Within r2SCAN, He_i in tetragonal La3N4H3 [I4mm, no. 107] is found to have a binding energy of one added He atom of -0.18 eV, a volume that one added He atom takes up of 6.6 Å³ and a change of the cell's net moment with one He atom added of 0.00 μB.
Within r2SCAN, He_i in tetragonal IrSc2O6 [P4_2/mnm, no. 136] is found to have a binding energy of one added He atom of -1.30 eV.
Within r2SCAN, interstitial He in CdTa2O6 [P42/mnm] is found to have a binding energy of one added He atom of -1.08 eV, a volume that one added He atom takes up of 1.5 Å³ and a change of the cell's net moment with one He atom added of 0.00 μB.
Within r2SCAN, He_i in tetragonal RuSc2 [I4/mmm, no. 139] is found to have a binding energy of one added He atom of -1.53 eV, a volume that one added He atom takes up of 5.9 Å³ and a change of the cell's net moment with one He atom added of 0.00 μB.